Crystal	Space group	Functional	Result
LaTlSeTe	P-6m2	DFT-PBEsol	atomic volume 33.4 Å³ per atom
CoPt₄Mo₃	Cmm2	r2SCAN+rVV10	formation energy per atom -0.11 eV/atom